DFT results

Within r²SCAN, CaAcPuO6 (P-31c) is found to have a cell volume per atom of 16.4 Å3/atom.

BaPt6B2 (P6/mmm) was studied in r²SCAN, where its cell volume per atom equals 17.3 Å3/atom.

C8H8BrNOTe (C2/c) was studied in r2SCAN+rVV10, where its cell volume per atom equals 11.6 Å3/atom.

Within r²SCAN, CsRh2As2 (I4/mmm) is found to have a cell volume per atom of 24.0 Å3/atom.

C18H15F4IrNO (P-1) was studied in r2SCAN+rVV10, where its cell volume per atom equals 9.7 Å3/atom.

Within r2SCAN+rVV10, AgAlTeSe (Cc) is found to have a cell volume per atom of 27.1 Å3/atom.

Within r²SCAN, TaNbSi2As2 (P4mm) is found to have a cell volume per atom of 16.1 Å3/atom.

Ag6InO8Cl (Fm-3m) was studied in r²SCAN, where its cell volume per atom equals 14.8 Å3/atom.